DFT results

1. Fe2PtB2 in P4/mbm: r2SCAN meta-GGA density ρ 10.90 g/cc, average distance from each atom to its closest neighbor 2.063 angstrom, unit cell dimension a 5.580 angstrom, c lattice constant 3.214 angstrom, mean bond length at the Pt site for 4-fold coordination 2.251 angstrom